Simulation summary

barium chromate (space group I4_1/a) (under 2.5 GPa) was studied in HSE06, where its conduction-band effective mass equals 3.29 mₑ.
Within r2SCAN+D3(BJ), Pb4H6Cl10Si4 (space group P-1) (-3.6% uniaxial strain along [100]) is found to have a conduction-band effective mass of 1.02 mₑ.
Within HSE06+D3(BJ), InSbSSe2 (space group P3m1) (+1% uniaxial strain along [11-20], other dimensions held) is found to have a conduction-band effective mass of 0.17 mₑ.
BaTiO3 (space group P3m1) was studied in r2SCAN, where its conduction-band effective mass equals 1.63 mₑ. In the lab, BaTiO3 (phase not stated) shows an electron mass of 10 m_e (smallest effective mass, slightly oxygen-deficient).
C14H14Cl2HgN2O (space group P-1) (under 3 GPa) was studied in rVV10 (remark: doubtful), where its conduction-band effective mass equals 2.30 mₑ.
Mg2AlVO6 (space group R3) was studied in r2SCAN (remark: doubtful), where its conduction-band effective mass equals 2.32 mₑ.
CaPtP6 (space group C2/m) was studied in r2SCAN (remark: doubtful), where its conduction-band effective mass equals 0.44 mₑ.
Ag3LaGa2O6 (space group C2/m) (+1% [100] uniaxial strain) was studied in r2SCAN, where its conduction-band effective mass equals 0.40 mₑ.
CO2 (space group P42/mnm) was studied in HSE06+D3, where its conduction-band effective mass equals 0.71 mₑ.
Within PBEsol, NaLiZnTe2 (space group P3m1) (biaxially strained by +3% in the (0001) plane) is found to have a conduction-band effective mass of 0.10 mₑ.
36H-SiC (space group P3m1) (+2.25% shear strain between [0001] and [11-20]) was studied in r2SCAN, where its conduction-band effective mass equals 0.51 mₑ. In experiments on unstrained SiC (phase not stated), the electron mass is 0.6 m_e.
ordered AuCNSe0.5S0.5 (space group Pm) was studied in HLE16, where its conduction-band effective mass equals 1.23 mₑ.
Within optPBE-vdW, C4Cl6Ge2O4Ru (space group P2_1/c) (under 2 GPa) (remark: doubtful) is found to have a conduction-band effective mass of 7.16 mₑ.
copper antimony disulfide (space group R3m) was studied in LDA, where its conduction-band effective mass equals 0.68 mₑ.
Within r2SCAN+rVV10, CaO6I2 (space group C2/c) is found to have a conduction-band effective mass of 0.80 mₑ.
ordered Cs0.5Rb0.5CaSb (space group P4mm) was studied in r2SCAN (remark: doubtful), where its conduction-band effective mass equals 0.65 mₑ.
Within r2SCAN, YZnAsO (space group P4/nmm) (remark: doubtful) is found to have a conduction-band effective mass of 0.27 mₑ.
Within PBEsol, aluminium tantalate (space group P1) (fixed GaTaO4 cell) (remark: doubtful) is found to have a conduction-band effective mass of 1.60 mₑ.
Within r2SCAN+D4, Ba5Sb2OSe (space group P4/mmm) is found to have a conduction-band effective mass of 0.27 mₑ.
InAl5P6 (space group C222) (biaxially strained by -1.5% in the (001) plane) was studied in PBEsol, where its conduction-band effective mass equals 0.34 mₑ.
Within r2SCAN, spinel dilithium molybdate is found to have a conduction-band effective mass of 2.34 mₑ.
C12H8AgN5O3 (space group C2) was studied in PBEsol (remark: doubtful), where its conduction-band effective mass equals 3.40 mₑ.
cadmium silicon phosphide (space group I-42d) (-2.4% [110] uniaxial strain) was studied in PBEsol, where its conduction-band effective mass equals 0.33 mₑ.
Within r2SCAN+D3(BJ), BiAs7O12 (space group P1) is found to have a conduction-band effective mass of 1.32 mₑ.